Simulation summary

sodium bismuth sulfide NaBiS2 (I41/amd), +1% biaxial strain in the (001) plane by PBEsol → mh* (harmonic average over directions) 0.149 mₑ, strain energy per atom 2.088 meV/atom, mean in-plane normal stress in the tension-positive convention 1.541 GPa
hafnium titanium molybdenum nitride HfTi2MoN4 (P3m1), at 6 GPa by PBEsol → density of states N(E) averaged over approximately EF ± 0.2 eV 0.549 states/eV per atom
molybdenum telluride MoTe2, atomically thin sheet, +3.6% biaxial strain in its plane by PBE → minimum optical phonon frequency ω_min at the Γ point (imaginary modes negative) 111.1 cm-1
tantalum niobium oxide TaNbO5 (P21/m), +2.4% biaxial strain in the (001) plane by PBEsol → volume 14.2 Å³/atom